When a gain peak (mostly the O-C stretch of CH3 bonded to O) in the infrared difference spectrum (after less before, reacting groups only, field normal to the surface, 20 cm-1 line width) of the step N-H* + Hf(OMe)4 → N-Hf(OMe)3* + MeOH on β-Si3N4(0001) with 6.0 NH2 and 6.0 NH per nm² (1.5 nm² cell) is calculated with r2SCAN+rVV10 (remark: such values missed their lab check in r2SCAN+rVV10; the product may have lower forms), the harmonic frequency ω is 1141 1/cm. We ran PBEsol on the band of the scissor of CH2 bonded to C and Si (one mode per cell) at the reacting site after the step Si-H* + Si(nPr)Cl3 → Si-Si(nPr)Cl2* + HCl on H-passivated Si(100)-2×1 surface made up of H–Si–Si–H dimers (cell area 1.2 nm²) (remark: the product may have lower forms) and found that its harmonic frequency ω is 1358 1/cm. We ran PBEsol at r2SCAN's lattice on the (N_i + Zr_Hf) complex in baddeleyite-type HfO2 (charge +1, C1 symmetry, local vibrational mode: the only one) (remark: its lab check passed, but had no case like this) and found that its harmonic frequency ω is 872 1/cm. We ran r2SCAN on the (V_Si + P_Si) complex in quartz (SiO2) [P3_221] (charge -3, C1 symmetry, local vibrational mode: the 2nd highest of 2 found about its light atoms, mainly a stretch of O-P, in a phonon gap) (remark: its lab check passed, but had no case like this; further local modes may be missing) and found that its harmonic frequency ω is 964 1/cm and its harmonic vibrational frequency with ¹⁸O substituted for ¹⁶O at an O site 1.59 Å from the defect P atom is 930 1/cm.